Computed values

According to PBEsol+SOC, BFO in R3̄c, no. 167 has a D(E) averaged from about 0.4 eV below to about 0.4 eV above E_F of 0.599 states/eV per atom, a largest on-site spin moment of 3.262 μ_B and a maximum on-site orbital magnetic moment (absolute value) of 0.064 μ_B. In the lab, BiFeO3 (R3c) shows an ordered moment of 3.75 μB (for Fe).
According to vdW-DF-cx, PdCu intermetallic in R3̄m, no. 166 has a D(E) averaged from about 0.4 eV below to about 0.4 eV above E_F of 1.110 states/eV per atom.